Calculated properties

Calculations on LiSrAs (space group Pnma, orthorhombic) with the Wannier-Mott model (on r2SCAN's masses and permittivity) yield a radius of the exciton by the Wannier-Mott model of 20.8 Å and a binding energy of the exciton by the Wannier-Mott model of 0.045 eV.